When an O atom (bonded to 1 In, 1 Ga and 1 Zn; to 2 In, 1 Ga and 1 Zn without the defect; 3.06 Å from the defect) at an O vacancy holding two H (charge 0; as two H on metals; the missing O was bonded to 2 In and 1 Ga; nearest metals Ga at 1.8 Å, In at 2.3 Å, Zn at 2.8 Å, In at 2.9 Å and Zn at 3.5 Å) in amorphous InGaZnO4 (cooled at 270 K/ps) is calculated with r²SCAN (remark: not checked against measurements; a learned potential made the glass; includes a lasting rearrangement of the glass; with the core hole its sign may differ), the initial-state O 1s core-level binding energy shift relative to the O average in the defect-free film is -0.17 eV and the O 1s binding energy shift in the initial-state approximation, relative to the same atom without the defect is -0.32 eV.
When lanthanum and silicon co-doped monoclinic Hf0.5Zr0.5O2 (P21/c) on 12.5% and 6.25% of cation sites respectively, with 3.12% of O sites vacant for charge compensation (0 GPa, Hf13Zr13La4Si2O62 quasirandom supercell, single configuration) is calculated with HSE06 on r2SCAN+rVV10 geometries (remark: not checked against measurements), the calculated Eg (counting any defect levels) is 5.40 eV.
When the appearance of H⁺ from gaseous SbHBr2 under electron impact (co-products: SbBr2 + 2 e⁻) is calculated with ωB97M-V//ωB97X-D3(BJ) (remark: not checked against measurements), the thermochemical reaction threshold ΔE(0 K) is 16.00 eV.
When RuO adsorbed on the Ru(0001) surface precovered with 3.9 × 10^14 O atoms/cm² (1.02 nm² surface supercell) is calculated with rev-vdW-DF2, the Bader charge on the adsorbate (net) is -0.05 e, the adsorption-induced work function change is 0.68 eV and the highest harmonic vibrational frequency of the adsorbate is 911 cm⁻¹.
We ran r²SCAN on an excess Ru atom in non-crystalline AlN (energetically preferred site of each cell, arithmetic mean over cells) (remark: not checked against measurements; a learned potential made the glass) and found that its transition level ε(2+/+) measured from the VBM is 0.56 eV, its transition level ε(+/0) measured from the VBM is 1.03 eV and its transition level ε(0/-) measured from the VBM is 1.83 eV.
We ran HSE on interstitial Ag in h-BN in P63/mmc (remark: a lower state may be missing; a further charge may be stable; this method missed its lab check) and found that its highest thermodynamically stable charge state is 1 e and its lowest value of q among the stable charge states is -1 e.
When TiCl4 + Si2H6 → Ti(SiH3)Cl3 + SiH3Cl (silylation, gas phase) is calculated with r2SCAN-D4//ωB97X-D3(BJ) (remark: not checked against measurements), the enthalpy change of the reaction at 298 K is 86.2 kJ/mol.
When a C atom (in C5H4; bonded to 2 C, and to 2 Mo of the surface) of the adsorbed product of the step C5H5* → C5H4* + H* (earlier: Cp is adsorbed alone) on bare Mo(110) (coverage 0.89 per nm²) is calculated with PBEsol ΔSCF on r2SCAN+rVV10 geometries (remark: its lab check passed, but had no case like this; the product may have lower forms), the C 1s core-level binding energy (CLBE, Fermi-level reference, aligned to one measured peak) is 284.08 eV.
When the gas-phase reaction SiI2 → SiI + I is calculated with a collision-limit estimate on CCSD(T)//PBE0-D3(BJ) (remark: not checked against measurements), the log10(k∞,max/s⁻¹) at 200 °C is -13.7, the log10(k∞,max/s⁻¹) at 300 °C is -8.5 and the log10(k∞,max/s⁻¹) at 400 °C is -4.9.
We ran r2SCAN+rVV10 on the etch step (*Si)SiF3 + HF(g) + NH3(g) → *SiH + NH3(g) + SiF4(g) (HF breaking the last Si-Si back bond, with NH3 as the proton's relay; once the site has reacted with 2 HF) on hydrogen-terminated silicon (110) with one Si-H bond per top-layer atom (1.25 nm² supercell) (remark: this method missed its lab check on barriers; may include the relief of strain in an etched pit) and found that its backward activation energy Ea,b (adsorbed products as reference) is 2.51 eV.
When the tin–carbon complex (Sn(Si)–C(O)) in α-quartz silicon(IV) oxide in P3221, trigonal (charge -1, C1 symmetry, local vibrational mode: the only one, mainly a stretch of Si-C, in a phonon gap) is calculated with r²SCAN (remark: its lab check passed, but had no case like this), the harmonic frequency is 951 cm⁻¹, the ω_harm (¹²C → ¹³C at the defect's C) is 926 cm⁻¹ and the harmonic vibrational frequency with silicon-30 substituted for silicon-28 at a site 1.78 Å from the defect's carbon atom is 944 cm⁻¹.
When the polar Pca2₁ phase of ZrO2 with 6.25 cat.% Gd and compensating vacancies on 1.56% of O sites (unstressed, one Zr30Gd2O63 SQS, uniform polarization inversion, polar → tetragonal → reversed polar) is calculated with r2SCAN+rVV10 (remark: not checked against measurements), the energy barrier for polarization reversal is 27.8 meV per formula unit, the ΔE(reversed − initial), same dopant site occupancy is 15.7 meV per formula unit and the half the switched polarization along c is 47.7 μC/cm2.
We ran HSE06+rVV10 on r2SCAN+rVV10 geometries on single Ti atom on freestanding 1H-phase WSe2 monolayer with both Se atoms removed from each of two neighbouring columns (adsorption geometry, 77-atom sheet under periodic boundary conditions) and found that its E_HOMO vs. vacuum level on the side with the atom is -5.04 eV and its lowest unoccupied level relative to vacuum on the atom side is -4.17 eV.
When gaseous Al(allyl)Me2⁺ (doublet, cation of: (allyl)dimethylaluminium) is calculated with ωB97X-D3(BJ), the smallest aluminum–carbon internuclear separation (central atom to ligand) is 1.916 angstrom, the longest center-to-ligand Al–C distance is 2.556 angstrom, the C–Al–C valence angle is 143 degrees, the smallest C-Al-allyl angle is 106 degrees and the largest C-Al-allyl angle is 111 degrees.
We ran r2SCAN + transition-state theory with r2SCAN vibrations on Al3Ni in Pnma, orthorhombic (Ni-rich by 0.2 at.%) (remark: this method missed its lab check on diffusion in compounds; leaves out a mechanism that could be faster; a lower path may exist) and found that its local Arrhenius slope −kB ∂ln D/∂(1/T) at 300 °C for net-transport, non-tracer D of Al along c is 1.70 eV, its base-10 logarithm of the net-transport diffusion coefficient of aluminum along [001], as distinct from its tracer value, in cm²/s at 100 °C is -24.9, its base-10 logarithm of the net-transport diffusion coefficient of aluminum along [001], as distinct from its tracer value, in cm²/s at 300 °C is -16.9, its base-10 logarithm of the net-transport diffusion coefficient of aluminum along [001], as distinct from its tracer value, in cm²/s at 400 °C is -14.7, its Arrhenius pre-exponential term for net Al transport diffusivity along [001], not tracer diffusivity is 0.01 cm²/s and its Va of D_Al parallel to the c-axis (net-transport diffusivity, not tracer) is 0.80 atomic volumes.
When F-43m InAs containing 2.8×10²⁰ cm⁻³ of Se_As defects (1.56% of As sites) (periodically arranged neutral impurities, cell dimensions from r2SCAN+rVV10 for the undoped crystal, no spin-orbit interaction) is calculated with TASK on r2SCAN geometries (remark: the same calculation in HSE06 missed its lab check), the calculated ΔEg on doping (host-like band edges) is -0.015 eV.